Simulation summary

WC predicts that rhombohedral W3NiTiHf [R3m] has a density of states within about 0.4 eV of the Fermi level of 1.073 states/eV per atom.

DFT (PBEsol) gives tetragonal AlZn2Nb [P4/mmm] a formation energy of -0.3 eV per atom.